Computed values

We ran PET-MAD-S 1.6 (machine-learned potential) on PtGe₂ (Pnnm) (+2% biaxial strain in the (001) plane) and found that its E_strain is 7.910 meV/atom and its average in-plane stress (tensile positive) is 3.491 GPa.

We ran PBEsol on TaWMo₄P₆ (Pmm2) (+0.8% biaxial strain in the (010) plane) and found that its longest P–X distance (X = first-shell neighbor) is 2.496 angstrom and its lattice strain Δd/d_0 of the (010) planes is -0.522 %.

When Ca₂Pb₃Sn₃ (P-4m2) (-1.5% biaxial strain in the (001) plane) is calculated with PBEsol, the a is 4.721 angstrom, the length of lattice vector c is 9.709 angstrom, the ρ_calc is 8.118 g/cm^3, the mean nearest-neighbour distance is 3.338 angstrom, the min. Sn–1NN distance is 3.338 angstrom and the longest Sn–X distance (X = first-shell neighbor) is 3.411 angstrom.

We ran LDA on Hf₂ZrNbO₈ (Pmm2) (+2.4% biaxial strain in the (010) plane, other dimensions held) (remark: doubtful) and found that its density of states within about 0.4 eV of the Fermi energy is 0.251 states/eV per atom.

When ZrSnTe (P4/nmm) is calculated with r2SCAN, the V/N is 24.6 Å³/atom.

We ran r2SCAN on VWO₅ (Pmn2₁) (+2.4% biaxial strain in the (001) plane) and found that its maximum local spin moment is 0.950 Bohr magnetons, its E_strain is 10.00 meV/atom and its average in-plane stress (tensile positive) is 5.180 GPa.

When ordered Mg₀.₅Zn₀.₅O (R-3m) (+4.5% uniaxial strain along [0001]) is calculated with optB88-vdW, the E_strain is 17.45 meV/atom and the tension-positive uniaxial stress is 12.75 GPa.

We ran rev-vdW-DF2 on Mg₃GeO₄ (Cm) and found that its V/N is 10.9 Å³/atom.

When GaScO₃ (R3c) (-0.8% uniaxial strain along [11-20]) is calculated with PBE (remark: doubtful), the harmonic average of the effective mass of holes over crystal directions is 2.027 m_e.

When Ta₅NbC₃ (Cm) is calculated with PET-MAD-S 1.6 (machine-learned potential), the G_H is 111.1 GPa, the isotropic Young's modulus in the Voigt–Reuss–Hill (VRH) scheme is 289.6 GPa, the Hill-averaged Poisson ratio is 0.303, the aggregate compressional wave velocity V_P is 5.351 km/s, the transverse elastic wave velocity in the polycrystal is 2.842 km/s and the elastic-constant Debye temperature T_D is 393.6 K.

When MgSn₇O₈ (R3m) is calculated with r2SCAN, the V/N is 19.9 Å³/atom.

When InC (P63/mmc) is calculated with PBEsol, the lowest q = 0 optical phonon frequency ν_opt (minus sign if imaginary) is 61.75 cm^-1.